First-principles data

Crystal & Space group & Functional & Remark & Mixing energy relative to PbS and CdS in the Fm-3m structure [meV per atom] \\
\hline
CdPbS$_{2}$ & P4/mmm, #123 & r2SCAN & doubtful: it includes the strain energy of another functional's geometry & 75.38 \\